Task: estimate the PET-MAD-S 1.6 (machine-learned potential) result for monoclinic RbSnTe2F (P21/m).
Answer: formation energy -1.30 eV per atom

Q: What does PET-MAD-S 1.6 (machine-learned potential) give for tetragonal TiNb2Si2 (P4/mbm)?
A: The elastic constant C44 is 113.0 GPa, the Poisson's ratio (Hill average) is 0.216, the longitudinal speed of sound in a polycrystal is 7.067 km/s, the transverse speed of sound in a polycrystal is 4.253 km/s and the elastic Debye temperature is 560.5 K.

Q: What does PET-OMat-S (machine-learned potential) give for orthorhombic WTi3Si4 (Pmm2)?
A: The shear modulus (Hill average) is 61.10 GPa, the Young's modulus (Hill average) is 162.0 GPa, the Poisson's ratio (Hill average) is 0.326, the longitudinal speed of sound in a polycrystal is 6.206 km/s, the transverse speed of sound in a polycrystal is 3.157 km/s and the elastic Debye temperature is 428.1 K.

Q: What does r²SCAN give for orthorhombic boron sulfide (Cmc21) (uniaxially strained by +1% along [100])?
A: The longest distance from B to its first shell of neighbours is 1.985 Å and the mean transverse strain is -0.145 %.

Q: What does r2SCAN+SOC give for V3Cr (P4/mmm) (on the lattice of Ta3Cr) (remark: doubtful)?
A: The density of states within about 0.2 eV of the Fermi level is 1.783 states/eV per atom, the largest spin moment on one atom is 0.551 μB and the largest orbital moment on one atom, in size is 0.013 μB.

Task: estimate the DD-RSH-CAM result for cubic AlB3N4 (P-43m) (uniaxially strained by -1% along [110]).
Answer: calculated band gap 5.73 eV

Task: estimate the PET-OMAD-S (machine-learned potential) result for monoclinic Nb8Ni3Ru (C2/m) (-3% (001) biaxial strain).
Answer: energy relative to the unstrained cell 18.93 meV/atom and mean in-plane stress, positive in tension -6.896 GPa

Q: What does PBEsol give for tetragonal Rb2TiCl4Br2 (I4/mmm) (remark: without LO-TO splitting)?
A: The highest zone-center phonon frequency is 332 cm⁻¹.